DFT results

Within r2SCAN ΔSCF on HSE06 geometries, a Si atom (bonded to 4 O at 1.59 to 1.63 Å; bonded to the added O; 4.3 Å into the amorphous SiO2 from the interface) at a Si dangling bond (backed by three O) with added OH (charge 0; 4.5 Å into the amorphous SiO2 from the interface) in a stack of SiO₂ on (110)-oriented Si (remark: atoms' shifts narrowly missed their lab check; one small model of the interface; the frozen core made Si's shifts 12% too large in test molecules) is found to have a defect-induced shift in the Si 2p binding energy of the same atom of 0.26 eV. Within HSE06 ΔSCF, a Si atom (bonded to 2 O at 1.62 to 1.68 Å, 1 C at 1.94 Å and 1 Si at 2.43 Å; 1.3 Å from the defect's centre; 0.6 Å into the amorphous SiO2 from the interface) at an O vacancy (charge 0; 0.6 Å into the amorphous SiO2 from the interface) in a stack of 4H-SiC(112̄0) with an overlayer of SiO₂ (remark: atoms' shifts narrowly missed their lab check; one small model of the interface; the frozen core made Si's shifts 12% too large in test molecules; includes this model's interface dipole) is found to have a Si 2p BE shift (reference: mean peak position inside defect-free 4H-SiC) of 0.87 eV.